First-principles data

Q: What does DFT (PBEsol) give for C15 NbCr2 (Fd-3m)?
A: The minimum optical phonon frequency ω_min at the Γ point (imaginary modes negative) is 195.2 cm-1.